Computed values

α-cristobalite SiO2(101) slab with a surface concentration of 4.9 F atoms per nm², ligand transfer F* + PCl3 → Cl* + PFCl2, which hands Cl to a top Si atom (originally bonded to 3 O and 1 F), lateral cell area of 1.63 nm² by r2SCAN+rVV10 (remark: not checked against measurements) => adsorption energy before reaction (negative if bound) -0.35 eV, overall reaction energy, separated reactants to separated products 0.23 eV, reaction energy before product desorption, relative to the separated reactants -0.01 eV, desorption energy of the product molecule 0.24 eV